YMo2SbO9 in C2/c | DFT-r2SCAN | B/G: 1.80 | longitudinal wave speed c_L: 4.53 km s⁻¹ | shear wave velocity: 2.56 km s⁻¹ | mean acoustic wave velocity: 2.85 km s⁻¹ | θ_Debye: 339 K | minimum lattice thermal conductivity κ_min: 0.86 W m-1 K-1
Pd₆La₂GeB in R3̄m | DFT-r2SCAN (remark: metallic, and in good metals electrons carry most of the heat) | B/G: 3.22 | longitudinal wave speed c_L: 4.39 km s⁻¹ | shear wave velocity: 2.06 km s⁻¹ | mean acoustic wave velocity: 2.32 km s⁻¹ | θ_Debye: 261 K | minimum lattice thermal conductivity κ_min: 0.68 W m-1 K-1
Ni5Sn in C2/m | DFT-r2SCAN (remark: metallic, and in good metals electrons carry most of the heat) | B/G: 2.66 | longitudinal wave speed c_L: 5.43 km s⁻¹ | shear wave velocity: 2.72 km s⁻¹ | mean acoustic wave velocity: 3.05 km s⁻¹ | θ_Debye: 397 K | minimum lattice thermal conductivity κ_min: 1.2 W m-1 K-1
CuRh₃Sr₂ in R3̄m | DFT-r2SCAN (remark: metallic, and in good metals electrons carry most of the heat) | B/G: 2.55 | longitudinal wave speed c_L: 4.35 km s⁻¹ | shear wave velocity: 2.21 km s⁻¹ | mean acoustic wave velocity: 2.47 km s⁻¹ | θ_Debye: 277 K | minimum lattice thermal conductivity κ_min: 0.69 W m-1 K-1
BaP in C2/m | r²SCAN+rVV10 | B/G: 2.20 | longitudinal wave speed c_L: 3.74 km s⁻¹ | shear wave velocity: 1.99 km s⁻¹ | mean acoustic wave velocity: 2.22 km s⁻¹ | θ_Debye: 212 K | minimum lattice thermal conductivity κ_min: 0.44 W m-1 K-1
PtPd₄W in P2/m | DFT-r2SCAN (remark: metallic, and in good metals electrons carry most of the heat) | B/G: 2.74 | longitudinal wave speed c_L: 4.73 km s⁻¹ | shear wave velocity: 2.34 km s⁻¹ | mean acoustic wave velocity: 2.63 km s⁻¹ | θ_Debye: 318 K | minimum lattice thermal conductivity κ_min: 0.86 W m-1 K-1
Pt₂Ba₃O₉ in R3̄c | DFT-r2SCAN (remark: metallic, and in good metals electrons carry most of the heat) | B/G: 2.33 | longitudinal wave speed c_L: 4.15 km s⁻¹ | shear wave velocity: 2.17 km s⁻¹ | mean acoustic wave velocity: 2.43 km s⁻¹ | θ_Debye: 297 K | minimum lattice thermal conductivity κ_min: 0.80 W m-1 K-1
BeSiSb2 in I-42d | r²SCAN+rVV10 | B/G: 1.43 | longitudinal wave speed c_L: 5.09 km s⁻¹ | shear wave velocity: 3.06 km s⁻¹ | mean acoustic wave velocity: 3.39 km s⁻¹ | θ_Debye: 348 K | minimum lattice thermal conductivity κ_min: 0.74 W m-1 K-1